the gas-phase ion-pair formation e⁻ + Bi(OMe)2 → Bi(OMe)⁻ + OCH3⁺ (rearranged) + e⁻
functional: CCSD(T)//ωB97X-D3(BJ)
remark: not checked against measurements
thermochemical threshold energy at 0 K: 8.11 eV